Computed values

| Formula | Symmetry | Method | Calculated E_gap [eV] |
|---|---|---|---|
| monoclinic Ti3HfN | C2/m | DFT (r2SCAN) | 0.00 |
| CaAg11V12F72 | C2/m | hybrid DFT (HSE06) | 0.00 |